Computed values

At the CCSD(T)//ωB97X-D3(BJ) level, the gas-phase dissociative ionization e⁻ + OsOF → OsF⁺ + O + 2 e⁻ (remark: not checked against measurements; a large triples correction) shows a thermodynamic threshold energy at 0 K of 14.96 eV.

According to B2GP-PLYP-D3(BJ)//ωB97X-D3(BJ), the gas-phase dissociative electron attachment e⁻ + SiMe3(OtBu) → SiMe2(OtBu) + CH3⁻ (remark: not checked against measurements) has a thermodynamic threshold energy at 0 K of 3.91 eV.

At the CCSD(T)//ωB97X-D3(BJ) level, the gas-phase dissociative electron attachment e⁻ + Te(tBu)F → TeF + tBu⁻ (remark: not checked against measurements) shows a thermodynamic threshold energy at 0 K of 2.18 eV.

At the r2SCAN-D4//ωB97X-D3(BJ) level, the reaction BH2(OH2)(g) + e⁻ → BH2⁺(g) + H2O(g) + 2e⁻ (remark: not checked against measurements; the neutral has a lower form) shows a thermodynamic threshold energy at 0 K of 9.21 eV.